First-principles data

ZrSnS2Se2, two-dimensional crystal, -1% uniaxial strain along the shortest lattice vector | DFT-PBEsol | unit-cell edge length a 3.639 Å | lattice constant b 6.542 Å | average distance from each atom to its closest neighbor 2.575 Å | thickness d from the bottommost to the topmost atom 3.206 Å | shortest Se–neighbor distance in the first coordination shell 2.672 Å | longest center-to-vertex distance in the Se coordination polyhedron 2.727 Å
Lu2ScIn9 (P-3m1), -1.6% biaxial strain in the (11-20) plane | DFT-PBE | unit-cell edge length a 6.420 Å | lattice constant c 7.872 Å | crystallographic density D_x 8.315 g/cc | average distance from each atom to its closest neighbor 3.189 Å | shortest In–neighbor distance in the first coordination shell 3.173 Å | longest center-to-vertex distance in the In coordination polyhedron 3.311 Å
TiSi4C5 (R3m) | DFT (LDA) | unit-cell edge length a 3.097 Å | lattice constant c 38.48 Å | crystallographic density D_x 3.433 g/cc | average distance from each atom to its closest neighbor 1.889 Å | shortest Ti–neighbor distance in the first coordination shell 1.963 Å | longest center-to-vertex distance in the Ti coordination polyhedron 2.050 Å
In2B2P3As (Pmm2), under biaxial strain of -0.75% in the (100) plane | DFT-PBEsol | unit-cell edge length a 3.586 Å | lattice constant b 7.204 Å | lattice constant c 5.557 Å | crystallographic density D_x 4.847 g/cc | average distance from each atom to its closest neighbor 2.164 Å | shortest In–neighbor distance in the first coordination shell 2.467 Å
TiGeSi (F222), -0.5% biaxial strain in the (001) plane | DFT-PBEsol | unit-cell edge length a 4.853 Å | lattice constant b 8.321 Å | lattice constant c 8.634 Å | crystallographic density D_x 5.662 g/cc | average distance from each atom to its closest neighbor 2.569 Å | shortest Si–neighbor distance in the first coordination shell 2.568 Å
Fe4Co5Pt (Cmmm), uniaxially strained by +0.5% along [001] | DFT-PBEsol | unit-cell edge length a 2.785 Å | lattice constant b 4.125 Å | lattice constant c 20.03 Å | crystallographic density D_x 10.29 g/cc | average distance from each atom to its closest neighbor 2.398 Å | shortest Fe–neighbor distance in the first coordination shell 2.370 Å
Ge7Si9 (Pm), -2.4% biaxial strain in the (010) plane | DFT-PBEsol | unit-cell edge length a 7.649 Å | lattice constant b 3.977 Å | lattice constant c 11.47 Å | crystallographic density D_x 3.843 g/cc | average distance from each atom to its closest neighbor 2.342 Å | shortest Ge–neighbor distance in the first coordination shell 2.356 Å
Pt2Al9 (P21/c), under biaxial strain of +2.25% in the (001) plane | DFT-PBEsol | unit-cell edge length a 6.526 Å | lattice constant b 6.507 Å | lattice constant c 8.700 Å | crystallographic density D_x 5.719 g/cc | average distance from each atom to its closest neighbor 2.576 Å | shortest Al–neighbor distance in the first coordination shell 2.531 Å